First-principles data

| crystal | system | theory | remark | nearest-neighbour distance of S [angstrom] | S coordination number |
|---|---|---|---|---|---|
| additional S atom in a-Ru50Ta50 | average of cells, highest saddle of the minimax percolating path | r²SCAN | a learned potential made the glass | 2.23 | 6.7 |